Simulation summary

formula  space group  case  functional  remark  ionization energy [eV]
BiOS  I4/mmm  (112) surface, ending in Bi over S, from the bulk band edges  r2SCAN+rVV10  -  4.57
monoclinic Ag2Mg2SeO6  C2/m  (13-1)-oriented surface, O termination above 2 O, from the bulk band edges  r2SCAN  -  5.80
tetragonal gallium monoxide (GaO)  P41212  (100)-oriented surface, GaO termination above Ga, from the bulk band edges  r2SCAN  -  6.89
monoclinic Y2FeCrO6  P21/c  (10-1)-oriented surface, 2 O termination above O, from the bulk band edges  HSE06  -  6.03
hexagonal barium fluoride phosphate (Ba5(PO4)3F)  P63/m  (0001)-oriented surface, half a layer of Ba termination above 3 O, from the bulk band edges  HSE06  -  6.05
TlPrTe2  R-3m  (10-110) surface, ending in Te over TlPr, from the bulk band edges  r2SCAN+rVV10  4f levels left out  4.31
beta-GeSe2  P21/c  (001) surface, ending in 3 Se over 2 Se, from the bulk band edges  r2SCAN+rVV10  -  6.00
orthorhombic perovskite potassium cadmium fluoride  -  (001)-oriented surface, 2 F termination above F, from the bulk band edges  r2SCAN  -  7.40
monoclinic stannous phosphate (Sn3(PO4)2)  P21/c  (001)-oriented surface, Sn termination above O, from the bulk band edges  r2SCAN  -  5.99
layered perovskite NaLaTiO4  -  (001)-oriented surface, Na termination above O, from the bulk band edges  HSE06  -  5.90
CoGa2Se4  I-4  (001) surface, ending in half a plane of Ga over 2 Se, from the bulk band edges  HSE06  -  6.37
monoclinic Sc2Ti2O7  C2/m  (111)-oriented surface, O termination above O and Sc, from the bulk band edges  HSE06  -  7.80
InAlCl4  Pnma  (001) surface, ending in Cl over Cl and 2 Cl, from the bulk band edges  HSE06  -  7.66
tetragonal ordered Cu2Cd0.5Zn0.5SnS4  P-42m  (102)-oriented surface, half a layer of S termination above Cu2ZnSnS2, from the bulk band edges  r2SCAN  -  5.44
monoclinic ordered SiSe1.5S0.5  Cm  (20-1)-oriented surface, Se termination above S, from the bulk band edges  r2SCAN+rVV10  -  5.96
CaRhF6  R-3  (0001) surface, ending in 3 F over Rh, from the bulk band edges  HSE06  -  10.24
orthorhombic YCuHfS4  Imma  (001)-oriented surface, Cu termination above 2 S, from the bulk band edges  r2SCAN  -  5.10
monoclinic Ga4SnO8  C2/m  (20-1)-oriented surface, O termination above Ga, from the bulk band edges  r2SCAN  -  8.98
monoclinic Sr3PdIrO6  C2/c  (110)-oriented surface, SrO termination above O, from the bulk band edges  HSE06  -  4.31
orthorhombic Ba2Sn  Pnma  (001)-oriented surface, Ba termination above Sn, from the bulk band edges  HSE06  -  2.21
monoclinic La2MoN4  P21/c  (001)-oriented surface, LaN termination above N, from the bulk band edges  HSE06  -  3.92
CaCN2  Pnma  (100) surface, ending in N over C, from the bulk band edges  HSE06  -  6.04
trigonal BaAg2MnV2O8  P-3  (10-10)-oriented surface, AgO (out of AgVO2) termination above VO (out of AgVO2) and O, from the bulk band edges  HSE06  -  6.40
monoclinic RuSbTe  P21  (001)-oriented surface, Sb termination above Te, from the bulk band edges  r2SCAN  -  5.03